First-principles data

* *CH2C → *CHC + *H over Mo(110): r2SCAN+rVV10//rev-vdW-DF2 (remark: not checked against measurements) reaction energy for separately adsorbed reactants and products -1.05 eV
* CH3CH(CH3)C(CH3)CH3(a) → CH3C(CH3)C(CH3)CH3(a) + H(a) on the (110) face of CsCl-prototype RuSi terminated by both Ru and Si: rev-vdW-DF2 (remark: not checked against measurements) reaction energy for separately adsorbed reactants and products 0.00 eV
* the reaction CO* → C* + O* on Ru(10-15) precovered with 8.9 CO per nm², 1.35 nm² cell: optB88-vdW//rev-vdW-DF2 (remark: not checked against measurements; the layer rearranges into a higher form than its reference, and a lower one may exist; the search may have missed a lower arrangement of the layer) reaction energy for separately adsorbed reactants and products 0.14 eV
* amorphous SiO2 surface with an OH density of 4.1 nm⁻², reaction O-H* + Si2H6 → O-SiH2(SiH3)* + H2, 1.45 nm² supercell: HSE06-D3(BJ)//r2SCAN+rVV10 (remark: not checked against measurements; one patch of a glass that a learned potential made; the slab has a lower form) reaction energy from the separated reactants to the adsorbed products -1.08 eV, energy of the separated products relative to the separated reactants -1.02 eV, reaction energy for desorption of the gaseous product 0.06 eV
* *CH2C(CH)OH → *CH2C(CH)O + *H over Rh(111): optB88-vdW//rev-vdW-DF2 (remark: not checked against measurements) reaction energy for separately adsorbed reactants and products 0.15 eV
* stepped Si(001)-(2×1) with rebonded SB steps, H-terminated except at the reaction site, reaction C2H2(g) → C2H2* (addition to dangling bonds; one C atom bonds to each site) at the two atoms of the upper terrace's last dimer (bare Si and bare Si), 4.73 nm² surface cell: rev-vdW-DF2//r2SCAN+rVV10 (remark: not checked against measurements) reaction energy ΔE, separated reactants → product -2.88 eV
* Cu (111), bare, reaction AlHMe2 → AlMe2* + H* (AlHMe2 = hydridodimethylaluminium), 0.88 nm² supercell: optB88-vdW//r2SCAN+rVV10 (remark: not checked against measurements) reaction energy from the separated reactants to the adsorbed products -1.44 eV
* *CH3CHC(O)CHCHCHC → *CH3CHC(O)CCHCHC + *H over Ir(111): r2SCAN+rVV10//rev-vdW-DF2 (remark: not checked against measurements) reaction energy for separately adsorbed reactants and products 0.23 eV
* the reaction CH2NH2* → CHNH2* + H* on Si-terminated tetragonal MoSi2(112): optB88-vdW//rev-vdW-DF2 (remark: not checked against measurements; the surface itself rearranges) reaction energy for separately adsorbed reactants and products 0.30 eV